a-GaZnO (Ga:Zn = 1:2), 48 Zn atoms, defect-free, quenched sample 7 by r2SCAN with semicore states (remark: such values missed their lab check; a learned potential made the glass) => mean absolute ⁶⁷Zn NQCC (C_Q) over all Zn nuclei 24.7 MHz, mean absolute value of C_Q (e²qQ/h) for ⁶⁷Zn in the 45 ZnO4 polyhedra 23.7 MHz
amorphous In-Ga-Zn oxide (In:Ga:Zn = 2:3:1), 12 Zn atoms, defect-free, quenched sample 8 by r2SCAN with semicore states (remark: such values missed their lab check; a learned potential made the glass) => mean absolute ⁶⁷Zn NQCC (C_Q) over all Zn nuclei 22.0 MHz, mean absolute value of C_Q (e²qQ/h) for ⁶⁷Zn in the 10 ZnO4 polyhedra 24.7 MHz